{"formula": "BiLaNa2S4", "sg": "P2/m", "xc": "r2SCAN0", "mean atomic volume [Å³ per atom]": 24.5}
{"formula": "Hg2PbSrO2S2", "sg": "P3m1", "xc": "mBEEF", "remark": "doubtful", "directionally averaged hole effective mass (harmonic mean) [m₀]": 0.754}
{"formula": "Cd4S3Se", "sg": "Cm", "xc": "r2SCAN", "mean atomic volume [Å³ per atom]": 26.2}
{"formula": "Sc6Si2GeSe3", "sg": "C2/m", "xc": "PBEsol", "longitudinal sound velocity v_l (polycrystalline) [km/s]": 5.643, "isotropic aggregate V_S [km/s]": 3.148, "θ_D from the mean sound velocity [K]": 385.3}
{"formula": "AuTa", "sg": "Cmme", "case": "P = 20 GPa", "xc": "HSE06", "calculated bandgap energy [eV]": 0.00}
{"formula": "Al5NbTi2", "sg": "Pmm2", "xc": "HSE06", "lowest Γ-point phonon frequency excluding acoustic modes (imaginary reported as negative) [cm^-1]": 167.3}
{"formula": "Co2Pt5Ni", "sg": "I4/mmm", "xc": "OFR2", "mean density of states in a window of roughly ±0.4 eV centred on E_F [states/eV per atom]": 1.003, "degree of spin polarisation around E_F [%]": -42.38, "maximum atom-resolved spin moment [μ_B]": 2.036}
{"formula": "ZnRbAs", "sg": "P-6m2", "xc": "PBEsol", "remark": "doubtful: the gap is so narrow that the bands may be inverted", "m_e* [m₀]": 0.04}